Calculated properties

We ran r2SCAN+rVV10 on the reaction Ru(EtCp)2 → C14H17Ru* + H* (dissociative adsorption) on bare Ir(111) (1.02 nm² cell) (remark: other bonds change too) and found that its TS bond length of the H–C bond that is cleaved is 1.50 Å and its lower bound on the size of the imaginary frequency along the reaction coordinate at the TS is 838 cm⁻¹. When the reaction O-MoCl4* + H2O → O-MoCl3(OH)* + HCl (co-reactant's ligand exchange; following O-H* + MoCl5 → O-MoCl4* + HCl; the grafted Mo is bonded to two O of the surface) on hydroxylated monoclinic HfO2(-111), with 2.3 terminal OH and 2.3 bridging OH per nm² (1.31 nm² cell) is calculated with r2SCAN+rVV10 (remark: this method missed its lab check on barriers; a higher saddle may lie on the way; the barrier may be largely the molecule's release from another site), the transition-state energy relative to the adsorbed state is 2.02 eV, the energy of the transition state above the separated reactants is 0.58 eV and the barrier for the back reaction of the adsorbed products is 0.48 eV. We ran PBEsol (partly with r2SCAN force constants) + T-matrix and Boltzmann transport on In-site C (C_In) in ZB InP (q = +1, no scattering by free electrons or holes) (remark: the same calculation in r2SCAN missed its lab check on dopants that give free carriers; the defect's scattering is probably a little low) and found that its κL at 300 K with 1 × 10¹⁷ defects/cm³ is 51.0 W/mK, its phonon thermal conductivity at 300 K and a defect density of 1 × 10¹⁸ cm⁻³ is 49.6 W/mK, its lattice thermal conductivity at 300 K for a defect concentration of 1 × 10¹⁹ cm⁻³ is 40.9 W/mK, its phononic thermal conductivity at 300 K with 1 × 10²⁰ defects per cubic centimeter is 21.4 W/mK and its kL (300 K, defect conc. 1e21 cm⁻³) is 9.02 W/mK. When wurtzite AlN with Mg on 16.7% of the cation sites and Ta on 8.33% of the cation sites ((0001) film at +1% biaxial strain, one quasi-random Al36Mg8Ta4N48 cell, uniform polarization reversal through the layered hexagonal structure) is calculated with r2SCAN meta-GGA (remark: not checked against measurements), the energy barrier for polarization reversal is 255.2 meV per formula unit, the ΔE(reversed − initial), same dopant site occupancy is 6.5 meV per formula unit and the spontaneous polarisation along c, taken as half the switched charge is 122.1 μC cm⁻².